{"compound": "gaseous MeOH", "system": "name: methanol", "method": "binary-encounter-Bethe (BEB) theory on G0W0 levels//ωB97X-D3(BJ)", "remark": "not checked against measurements", "Maxwellian electron-impact ionization rate coefficient at T_e = 2 eV [m³/s]": 5.8e-17, "Maxwellian electron-impact ionization rate coefficient at T_e = 3 eV [m³/s]": 6e-16, "Maxwellian electron-impact ionization rate coefficient at T_e = 5 eV [m³/s]": 4.8e-15, "Maxwellian electron-impact ionization rate coefficient at T_e = 10 eV [m³/s]": 3e-14}
{"compound": "gaseous Zn(SH)2", "system": "name: bis(sulfanyl)zinc", "method": "binary-encounter-Bethe (BEB) theory on G0W0 levels//ωB97X-D3(BJ)", "remark": "not checked against measurements", "Maxwellian electron-impact ionization rate coefficient at T_e = 2 eV [m³/s]": 4.2e-16, "Maxwellian electron-impact ionization rate coefficient at T_e = 3 eV [m³/s]": 3.2e-15, "Maxwellian electron-impact ionization rate coefficient at T_e = 5 eV [m³/s]": 1.9e-14, "Maxwellian electron-impact ionization rate coefficient at T_e = 10 eV [m³/s]": 8.9e-14}